Calculated properties

Task: estimate the ωB97M-V//ωB97X-D3(BJ) result for Br⁻ formation from gaseous CoBr2 by electron-induced ion-pair dissociation, leaving CoBr⁺ (remark: not checked against measurements).
Answer: thermochemical threshold energy at 0 K 8.86 eV

Task: estimate the PBE0-D3(BJ)//ωB97X-D3(BJ) result for the gas-phase dissociative ionization e⁻ + GeH(CF3) → Ge(CF3) + H⁺ + 2 e⁻ (remark: not checked against measurements).
Answer: thermochemical threshold energy at 0 K 16.45 eV